Compound  Space group  System  Functional  Remark  E$_{form}$ [eV]
MnFe2Co3Ni6  P2/m  neutral Fe-on-Co antisite (next to 4 Co, 2 Fe, 2 Mn and 4 Ni), 24-atom cell, from the pure elements  DFT-LDA  doubtful: it includes the strain energy of another functional's geometry  0.16
PtSnS$_3$Te  Cm, No. 8  neutral sulfur vacancy defect (site 3 of 6), 24-atom cell, chemical potentials of the pure elements  HSE06+D3(BJ)  doubtful: it includes the strain energy of another functional's geometry  2.23
Bi$_2$AuY  P4/mmm, No. 123  neutral yttrium-on-bismuth antisite defect, 32-atom cell, chemical potentials of the pure elements  vdW-DF-cx  doubtful: it includes the strain energy of another functional's geometry  -1.39
Sc3In2Al3N8  P2/m  neutral N vacancy (site 1 of 3), 32-atom cell, from the pure elements  PET-OMat-S+D3(BJ) (machine-learned potential)  -  4.52
ZnCu$_2$O$_4$  R3m, No. 160  neutral copper vacancy defect (6-fold site), 28-atom cell, chemical potentials of the pure elements  GAM  doubtful: it includes the strain energy of another functional's geometry  3.59
Cu$_4$Ni$_3$  I4/mmm, No. 139  neutral nickel-on-copper antisite defect (site 1 of 2), 35-site supercell, μ_Ni at the Ni-rich limit  r2SCAN+rVV10  doubtful: it includes the strain energy of another functional's geometry  0.17
HfGa$_2$Cd$_3$O$_8$  Cm, No. 8  neutral hafnium-on-cadmium antisite defect (site 3 of 3), 28-atom cell, chemical potentials of the pure elements  HSE  doubtful  -3.99
Pa$_3$P$_4$  I$\bar{4}$3d, No. 220  neutral hydrogen in an interstitial position, 28-site supercell, μ_Pa at the Pa-rich limit  r2SCAN-L  doubtful: it includes the strain energy of another functional's geometry  0.46
Zr3GaO  Cmcm  neutral O vacancy, 30-atom cell, from the pure elements  DFT-LDA  doubtful: it includes the strain energy of another functional's geometry  6.51
TiTa$_2$Sr$_3$O$_9$  P$\bar{3}$m1, No. 164  neutral strontium vacancy defect (site 1 of 2), 45-atom cell, chemical potentials of the pure elements  HSE  doubtful: it includes the strain energy of another functional's geometry  1.13
Y$_2$SrTe$_4$  P2/m, No. 10  neutral yttrium vacancy defect (site 2 of 2), 28-atom cell, chemical potentials of the pure elements  GGA-PBEsol  doubtful  6.19
Mg3ZrIr4  P4/mmm  neutral Zr vacancy, 32-atom cell, from the pure elements  vdW-DF  doubtful: it includes the strain energy of another functional's geometry  5.20